r2SCAN with HSE06 band edges run on La3ONS2 in C2/m, antisite S on the O sublattice finished: 300 K emission peak width (FWHM) for capture of a CBM electron by the +1 charge state = 0.36 eV
r²SCAN run on ZrCuSn2 in P4/nmm, neutral Zr vacancy, Zr-rich finished: E_form = 2.53 eV
r²SCAN run on SmPtSn in Pnma, (001) surface, ending in Sm over PtSn finished: outward relaxation of surface Sm atoms relative to the slab center = -0.23 Å
r2SCAN with HSE06 band edges run on perovskite YGaO3 in Pnma, Zr at the Y position (remark: further charges may be stable) finished: no. of unpaired electrons for defect charge +1 = 0.00, no. of unpaired electrons for defect charge 0 = 1
HSE06 run on AgGaTe2 in I-42d, Si at the Ga position finished: (0/1+) level relative to the valence band maximum = 1.27 eV, (0/1+) level's depth below the conduction band minimum = 0.00 eV, (1−/0) level relative to the valence band maximum = 1.27 eV, (1−/0) level's depth below the conduction band minimum = 0.00 eV
r2SCAN with HSE06 band edges run on CuBSeS in Cc, antisite S on the Se sublattice, in the growth that favours it most finished: E_f(q = 0, EF = E_VBM) = -0.04 eV, E_f(q = -1, EF = E_VBM) = 2.85 eV, E_f(q = -2, EF = E_VBM) = 5.08 eV
r2SCAN with HSE06 band edges run on TiSnO4 in Cm, Ti vacancy, site 2a at 0 0 0, in the growth that favours it most finished: E_f(q = +2, EF = E_VBM) = 5.59 eV, E_f(q = +1, EF = E_VBM) = 5.94 eV, E_f(q = 0, EF = E_VBM) = 7.06 eV, E_f(q = -1, EF = E_VBM) = 8.27 eV, E_f(q = -3, EF = E_VBM) = 11.03 eV, E_f(q = -4, EF = E_VBM) = 12.47 eV
r²SCAN run on (110)-oriented Ca3Ga4O9 surface in Cmm2, terminated by half a plane of O, with Ga beneath, from the bulk band edges finished: ionization energy = 6.81 eV
r2SCAN+U run on (100)-oriented MgCoP4O12 surface in C2/c, terminated by O (out of PO), with half a plane of Co, O, P (out of PO) and O beneath, from the bulk band edges finished: ionization energy = 8.24 eV
r2SCAN+rVV10 run on MnVTe4 in P2/m finished: layer thickness z_max − z_min from atomic coordinates = 3.30 Å, stacking period per layer in the parent crystal = 6.23 Å, nearest atom-pair distance across the interlayer gap = 3.73 Å
r²SCAN run on (001)-oriented LiBa2ReN4 surface in P21/m, Ba-terminated, with LiN beneath finished: outward relaxation of surface Ba atoms relative to the slab center = -0.24 Å
r2SCAN+rVV10 run on rhombohedral Bi in R-3m, neutral Bi vacancy, Bi-rich finished: energy of formation with atoms fixed at their unrelaxed positions = 1.75 eV
r2SCAN+rVV10 with HSE06 band edges run on ScSb3Te6 in R-3m, F on Te's site, site 9e at 0.5 0 0 finished: (1−/1+) level relative to the valence band maximum = 0.63 eV, (1−/1+) level's depth below the conduction band minimum = 0.35 eV
r²SCAN run on (120)-oriented SrCu3O4 surface in Cmmm, SrCu3O4-terminated, with SrCu3O4 beneath finished: Cu magnetic moment (topmost sites, within atomic spheres) = 0.49 μ_B
r²SCAN run on (110)-oriented HfNi5 surface in F-43m, HfNi3-terminated, with 2 Ni beneath finished: workfunction = 4.20 eV
HSE06 run on tellurite (TeO2), (010) surface, O-terminated, with Te, O and O beneath, from the bulk band edges finished: ionization energy = 7.66 eV